DFT results

crystal, space group, theory, result
Sc3NiRu2, Cmmm, r2SCAN meta-GGA, distance between the nearest scandium and ruthenium atoms 2.72 Å; distance between the nearest scandium and nickel atoms 2.76 Å
BiSc2IrO8, Cmmm, r2SCAN meta-GGA, distance between the nearest iridium and oxygen atoms 1.92 Å; distance between the nearest scandium and oxygen atoms 2.06 Å; distance between the nearest bismuth and oxygen atoms 2.08 Å